Calculated properties

Crystal; Space group; Case; observed; Functional; Remark; Result
sylvanite AgAuTe4; -; holes in the valence band; -; HSE06 with spin–orbit coupling; -; "thermopower S with 1e+18 carriers/cm³ at 900 K -16 uV/K; thermopower S with 1e+19 carriers/cm³ at 900 K 16 uV/K; thermopower S with 1e+20 carriers/cm³ at 900 K 176 uV/K; thermopower S with 1e+21 carriers/cm³ at 900 K 107 uV/K"
Ba3Cl2In2O5; I4/mmm; -; -; r2SCAN; -; "distance to the convex hull 0.0 meV per atom; cohesive energy 4.83 eV/atom; density 5.79 g cm⁻³"
S2Se2VW; P-6m2; at 600 K; -; r2SCAN+rVV10; -; "a-axis phonon thermal conductivity κ_ph 39 W m⁻¹ K⁻¹; lattice thermal conductivity κ_l in the b direction 39 W m⁻¹ K⁻¹; lattice thermal conductivity along the c axis 0.90 W m⁻¹ K⁻¹"
As2O7Zr; C2/c; holes in the valence band; -; r2SCAN with spin–orbit coupling; -; "thermopower S with 1e+18 carriers/cm³ at room temperature 690 uV/K; thermopower S with 1e+19 carriers/cm³ at room temperature 492 uV/K; thermopower S with 1e+20 carriers/cm³ at room temperature 296 uV/K; thermopower S with 1e+21 carriers/cm³ at room temperature 122 uV/K"
soluble anhydrite (CaO4S); P6422; -; formation enthalpy -339.58 kcal/mol (soluble β, 298 K); r2SCAN; -; formation enthalpy -2.4 eV/atom
Cu2GaBS4; I-4; -; -; r2SCAN; -; "distance to the convex hull 9 meV per atom; cohesive energy 4.15 eV/atom; density 4.29 g cm⁻³"
Al2Se2S; I41md; at 300 K; -; r2SCAN+rVV10; -; "cubic force at classical thermal amplitudes (% of harmonic) 17; 4ph percentage of the scattering rate of heat-carrying modes 25; percentage of lattice thermal conductivity from wave-like tunnelling 4"
Ba2Ag2ThSe5; C2/m; -; -; r2SCAN+rVV10; -; "√⟨u_a²⟩ of Ag at 298 K 0.136 Å; rms displacement u_rms of Ag along [010] at T = 298 K 0.138 Å; rms vibrational amplitude of silver in the c direction at 298 K 0.130 Å; √⟨u_a²⟩ of Ba at 298 K 0.122 Å; rms displacement u_rms of Ba along [010] at T = 298 K 0.103 Å; rms vibrational amplitude of barium in the c direction at 298 K 0.150 Å"
CdSe2Zn; Cm; holes in the valence band; -; r2SCAN with spin–orbit coupling; -; "maximum power factor divided by relaxation time at room temperature 6.7 ×10¹⁰ W/(m K² s); maximum power factor divided by relaxation time at 600 K 23 ×10¹⁰ W/(m K² s); maximum power factor divided by relaxation time at 900 K 43 ×10¹⁰ W/(m K² s)"
δ-AuSn; P63/mmc; -; resistivity 8 μΩ cm (298 K); r2SCAN; -; "resistivity at room temperature with current parallel to a 11 μΩ-cm; resistivity ρ_c at room temperature 15 μΩ-cm"
Ba2Se2SiTe2; P21/m; at 600 K; -; r2SCAN+rVV10; -; "median free path ℓ of the phonons that carry heat 8.9 nm; median v_g (heat carriers) 1.6 km/s; τ_median of heat-conducting phonons 4.9 ps"
BaLaCrO4; I4mm; at 300 K; -; r2SCAN+U; -; "cubic force at classical thermal amplitudes (% of harmonic) 13; 4ph percentage of the scattering rate of heat-carrying modes 16; percentage of lattice thermal conductivity from wave-like tunnelling 8"
B9MgN; R-3m; electron transport; -; HSE06 with spin–orbit coupling; -; "thermopower S with 1e+18 carriers/cm³ at room temperature -481 uV/K; thermopower S with 1e+19 carriers/cm³ at room temperature -286 uV/K; thermopower S with 1e+20 carriers/cm³ at room temperature -116 uV/K; thermopower S with 1e+21 carriers/cm³ at room temperature -44 uV/K"
Cu3PO4; P-43m; -; -; r2SCAN with spin–orbit coupling; The undoped crystal's own electrons and holes change the coefficient by 10 μV/K or more up to 10²¹ per cm³ at 300 K, up to 10²¹ at 600 K and up to 10²¹ at 900 K, and the second set's often at heavier doping and lower temperature too. Those values, of which some even have their sign reversed, hang on the overlap, and on giving electrons and holes the same relaxation time. r2SCAN can close a real gap. HSE06 gives these bands a gap of 1.15 eV; "intrinsic S at room temperature (DOS scattering model) -128 uV/K; intrinsic S at T = 600 K (DOS scattering model) -91 uV/K; intrinsic S at T = 900 K (DOS scattering model) -75 uV/K"
AlAuPr; Pnma; -; -; r2SCAN; -; "superconducting critical temperature T_c at μ* = 0.10 without 4f magnetic moments 4.0 K; superconducting critical temperature T_c at μ* = 0.16 without 4f magnetic moments 2.1 K"
Cd4ZnO5; R3m; -; -; r2SCAN; -; average volume per atom 15 Å³/atom